| formula | space group | system | method | remark | bulk modulus [GPa] | measured |
|---|---|---|---|---|---|---|
| Rb4ZrTiAs4 | No. 23 | fixed Rb4ZrTiSb4 cell | PET-OMat-S (machine-learned potential) | - | 5 | - |
| Tl2MgBr2Cl2 | No. 139 | - | PBEsol | - | 27 | - |
| VCu3 | No. 194 | fixed VPd3 cell | PBEsol | - | 63 | - |
| InGaAl5As7 | No. 160 | fixed InGaAl5P7 cell | r2SCAN | - | 112 | - |
| Al3Ga4N4As3 | No. 44 | - | MACE-MPA-0 (machine-learned potential) | doubtful: it relaxed to a cell whose proportions differ from the given one's by over 8% | 95 | - |
| CaRuN3 | No. 63 | - | PET-OMat-S (machine-learned potential) | - | 98 | - |
| Ta2W6NbCr | No. 38 | - | MACE-MPA-0 (machine-learned potential) | - | 316 | - |
| Nb4Mo | No. 166 | - | r2SCAN | - | 192 | - |
| NbRh2 | No. 227 | - | HSE06 | - | 266 | - |
| CaMg2Hf9P3 | No. 164 | - | MACE-MPA-0 (machine-learned potential) | - | 105 | - |
| NiCuGaAl | No. 216 | - | HSE06 | - | 146 | - |
| TiIr2Al5 | I4/mmm | - | r2SCAN | - | 151 | - |
| SrBaO4 | No. 12 | - | MACE-MPA-0 (machine-learned potential) | - | 81 | - |
| RhTi4Al5 | P4/mmm | - | BEEF-vdW | - | 123 | - |
| Mg2Y2O5 | No. 194 | - | PBEsol | - | 126 | - |
| MgNbRuAl | No. 216 | - | N12 | - | 156 | - |
| NaInAsH | No. 186 | - | MACE-MPA-0 (machine-learned potential) | - | 24 | - |
| SrTlO6I | P312 | - | optB88-vdW | - | 77 | - |
| Au2AlGaO4 | No. 166 | fixed Ag2AlGaO4 cell | MACE-MPA-0+D3(BJ) (machine-learned potential) | - | 162 | - |
| FePt3Co8 | No. 10 | - | EAM (force field) | - | 190 | - |
| Sr2ZnH6 | No. 164 | - | SevenNet-0 (machine-learned potential) | - | 38 | - |
| V3WNi3Si5 | R3m | - | MACE-MPA-0 (machine-learned potential) | - | 148 | - |
| YCr2AlO6 | No. 146 | - | MACE-MPA-0+D3(BJ) (machine-learned potential) | - | 198 | - |
| Co5RhPt2 | No. 156 | - | MACE-MPA-0 (machine-learned potential) | - | 219 | - |
| NdYIn2Al4 | No. 123 | - | MACE-MPA-0 (machine-learned potential) | - | 62 | - |
| MgHgZn2S3Se | No. 8 | - | PBEsol | - | 64 | - |
| LuSc5Se4Te4 | P-1 | - | MACE-MPA-0 (machine-learned potential) | - | 41 | - |
| In8Bi2AsP3 | No. 6 | - | PBEsol | - | 56 | - |
| rock-salt InAs | Fm-3m | on the lattice of InP | PBEsol | - | 118 | InAs (6-coordinate, Fm-3m): bulk modulus = 40.6 GPa (high-pressure phase) |
| Au3Cu | No. 139 | - | EAM (force field) | - | 158 | - |
| InAlB2Sb4 | No. 121 | - | PBEsol | - | 67 | - |
| SrAuP | P-6m2 | - | PET-OMat-S (machine-learned potential) | - | 65 | - |